Simulation summary

Within r2SCAN meta-GGA, orthorhombic Y₆ScIn₅ (Immm) is found to have a states at the Fermi level of 0.61 per eV per atom.